Q: What does r2SCAN on r2SCAN+rVV10 geometries give for a free-standing (111) film of 5 cation layers cut from polar orthorhombic (Pca21) Hf0.5Zr0.5O2 (polar axis c, Hf and Zr in alternate planes, with 2 × (F⁻ added on the positive face and O replaced by F on the negative face) per 45 Å² cell) (remark: not checked against measurements)?
A: The vacuum level step across the film (positive-polarization side minus negative-polarization side) is 0.10 eV.